Simulation summary

According to DFT-r2SCAN, W2C in P-31m, #162 has a K_0 of 354 GPa. According to DFT-r2SCAN, ReTaSi in Ima2, #46 has a K_0 of 274 GPa. At the DFT-r2SCAN level, TlUO3 in Pm-3m shows a K_0 of 148 GPa. According to DFT-r2SCAN, Cr3Nb3N in Fd-3m, #227 has a K_0 of 214 GPa. According to r2SCAN+U, V7Ba8O22 in C2/m, #12 has a K_0 of 96 GPa. At the DFT-r2SCAN level, SnGa2CdAs4 in I-4, #82 shows a K_0 of 63 GPa. According to r2SCAN+rVV10, In3Ir2Ba in Cmcm, #63 has a K_0 of 86 GPa. According to DFT-r2SCAN, Gd3BO3S3 in P-1, #2 has a K_0 of 99 GPa. According to DFT-r2SCAN, CoMoB in Pnma, #62 has a K_0 of 329 GPa. At the DFT-r2SCAN level, ullmannite-type IrSbSe shows a K_0 of 142 GPa. According to r2SCAN+rVV10, Pb3CaSe4 in Cmmm, #65 has a K_0 of 54 GPa. At the r2SCAN+rVV10 level, InScTe2 in R-3m, #166 shows a K_0 of 37 GPa. At the r2SCAN+U+rVV10 level, CrOF in Pmmn shows a K_0 of 84 GPa. At the DFT-r2SCAN level, Ag3SrSi in P4/nmm, #129 shows a K_0 of 68 GPa. At the r2SCAN+rVV10 level, InZnAgTe3 in Cm, #8 shows a K_0 of 47 GPa. According to DFT-r2SCAN, V2CrRbO7 in P2/c, #13 has a K_0 of 70 GPa.